First-principles data

formula, symmetry, system, method, remark, result
"bare W(110) vs. amorphous Si3N4 (4.3 nm⁻² NH2, 4.3 nm⁻² NH)", -, "initial uptake of SiH3(NSi2H6) after the inhibitor aniline (100 Pa; a full layer wherever it stays), precursor pressure at the surface 10 Pa", transition-state theory on r²SCAN+rVV10 (no better than guessing on published processes), "this method missed its lab check on sticking probabilities; first steps on ideal surfaces, not a film's selectivity; one patch of a glass that a learned potential made; the slab has a lower form; this approach missed its lab check on selectivity; uptake on Si3N4 may be too low; uptake on W(110) is rough", "lg of the substrate-to-substrate uptake rate ratio, W(110) divided by Si3N4, T = 150 °C 9.0; lg of the substrate-to-substrate uptake rate ratio, W(110) divided by Si3N4, T = 250 °C 8.3; lg of the substrate-to-substrate uptake rate ratio, W(110) divided by Si3N4, T = 350 °C 7.8"
gaseous OsF3⁺, -, "triplet, cation of: osmium trifluoride", ωB97X-D3(BJ), -, center–ligand internuclear distance R(Os–F) 1.762 Å; angle F-Os-F 120 degrees
W_5 cluster on uncovered β-Si3N4(0001), -, energetically preferred flat adsorption geometry, r²SCAN+rVV10, "the surface is metastable, as it has a lower form; the flat form isn't level", "minimum W–W distance within the cluster 2.33 Å; closest contact with a surface N atom 1.93 Å; net atomic charge summed over the cluster, Bader method 3.20 e; cluster net spin magnetic moment from Hirshfeld analysis 1.7 μB; cluster adhesion energy referenced to the unrelaxed gas-phase cluster in its supported shape (positive means bound) 19.24 eV"
amorphous In-Ga-O with In:Ga = 3:1, -, "In atom (bonded to 6 O; 3.25 Å from the defect) at an O vacancy holding two H (charge +2; as one H on metal and a hydroxyl; the missing O was bonded to 2 In and 2 Ga; nearest metals Ga at 2.0 Å, In at 2.2 Å, Ga at 2.2 Å, In at 2.7 Å and Ga at 3.4 Å)", LAK on r²SCAN geometries, "such values missed their lab check, which had only other elements; a learned potential made the glass", C_Q(¹¹⁵In) 113 MHz
low quartz (silica), -, Br_O center, DD-RSH-CAM, a charge may not be stable; this method missed its lab check on levels, emission bandwidth at room temperature for hole capture by a center of charge 0 1.16 eV
β-Ga2O3, C2/m, "Cr on Ga's site, in its lowest form at each charge", DD-r²SCAN, its two charges lie on unlike sites or axes; not checked against measurements, "ε(2+/+) − E_v 1.09 eV; shift per unit pressure of the (+2/+1) defect level measured from the valence band edge, E_T − E_V -19 meV/GPa; pressure coefficient of E_C − ε(+2/+1) 64 meV/GPa"
the gas-phase oxidative addition RhCl(CO) + CH3OH → RhH(CH3O)Cl(CO), -, -, PW6B95-D3(BJ)//ωB97X-D3(BJ), the same calculation in ωB97M-V missed its lab check on activation energies, enthalpy barrier at 298 K with respect to the free reactants on the singlet potential energy surface 38.0 kJ mol⁻¹
"hydroxylated monoclinic HfO2(-111), with 2.3 terminal OH and 2.3 bridging OH per nm²", -, "C atom (in C8H13HfO; bonded to 3 C and Hf) of the adsorbed product of the step O-H* + Hf(MeCp)2Me(OMe) → O-Hf(MeCp)Me(OMe)* + MeCpH, coverage 0.76 per nm²", PBEsol ΔSCF on r²SCAN+rVV10 geometries, not checked against measurements; the product may have lower forms, core-level C 1s binding-energy shift (relative to C bonded to 3 C and Hf in gaseous Hf(MeCp)2Me(OMe)) -0.21 eV
reaction TiF2* + H* → TiF* + HF* on the Si/Ti-terminated Ti5Si3(0001) surface, -, -, harmonic transition-state theory on r²SCAN+rVV10//rev-vdW-DF2, "the same calculation in rev-vdW-DF2 missed its lab check on barriers; run without spin, with rev-vdW-DF2's change with spin added; the program warned about an electronic state", "log10 of the forward rate coefficient in s⁻¹ per surface site at 200 °C, for unit coverages of the reactants -21.8; log10 of the forward rate coefficient in s⁻¹ per surface site at 300 °C, for unit coverages of the reactants -15.5; log10 of the forward rate coefficient in s⁻¹ per surface site at 400 °C, for unit coverages of the reactants -11.1; log10 of the reverse rate coefficient in s⁻¹ per surface site at 300 °C, for unit coverages of the reacting species 12.7"
In-doped orthorhombic Pbcn HfO2 with 6.25% of cation sites doped and charge-compensating O vacancies on 1.56% of O sites, -, "no applied stress, one SQS realization with cell contents Hf30In2O63", DFT (r2SCAN), not checked against measurements, energy relative to the polar orthorhombic Pca2_1 phase 33.5 meV per formula unit
aqueous cleavage of the Ge-S bond of Ge(OH)3-SGeH3 (a cluster model of sulfur-passivated germanium) by H3PO4, -, "plus 3 explicit H2O, etchant conc. 1 M, proceeding associatively", LC-ωPBE-D3(BJ)/SMD//B3LYP-D4, this method missed its lab check, activation free energy at 25 °C (largest rise from the reactants or any earlier minimum) 82.3 kJ mol⁻¹; base-10 logarithm of the per-bond Eyring rate in s⁻¹ at 25 °C and an etchant concentration of 1 mol L⁻¹ -1.6
"Si0.5Ge0.5(100)-(2×1), with one H on each dimer atom", -, "O atom (in C4H12HfO4; bonded to C and Hf; O-C 1.40 Å, O-Hf 1.95 Å) of reacted Hf(OMe)4 (inserted into a surface Ge-Si bond), coverage 0.82 per nm²", r²SCAN ΔSCF on r²SCAN+rVV10 geometries, "its lab check passed, but had no case like this; one random arrangement of the alloy; other products may be lower", "O 1s BE (vs. E_vac of the adsorbate-free surface, one-point calibration to experiment) 535.95 eV"
wurtzite Al0.67Sc0.33N with Gd on 2.08% of the cation sites, -, "stress-free, one quasi-random Al31Sc16GdN48 cell, single domain", DFT (r2SCAN), not checked against measurements, elastic modulus C11 303 GPa; elastic modulus C12 145 GPa; elastic modulus C13 131 GPa; elastic modulus C33 209 GPa; elastic modulus C44 100 GPa
the gas-phase reaction GaH2(hmds) → GaH + SiMe3(NHSiMe3), -, hmds: bis(trimethylsilyl)amido, PBE0-D3(BJ), -, "absolute wavenumber of the transition state's imaginary normal mode 1421 cm^-1; r‡(Ga···H), breaking 1.599 Å; r‡(Ga···N), breaking 2.116 Å; forming N-H bond length in the transition state 1.544 Å"
decomposition of adsorbed CH2C(O)NC to adsorbed CH2CO and adsorbed CN on the Ni(111) surface, -, -, rev-vdW-DF2, this method missed its lab check, reaction barrier measured from the adsorbed reactant 0.55 eV
rutile germania, P4_2/mnm, "Na hopping between interstitial positions, path: the lowest for long-range travel along one line, charge +1", DFT (r2SCAN), not checked against measurements, "lowest principal value of the elastic dipole difference, saddle point minus orientation-averaged ground state (positive = expansive) -1.0 eV; intermediate principal value of the saddle-point elastic dipole tensor relative to the orientation-averaged ground state (positive = expansive) 1.6 eV; max. principal value of the migration dipole tensor, transition state minus orientational average of the ground state (> 0 for expansion) 1.6 eV"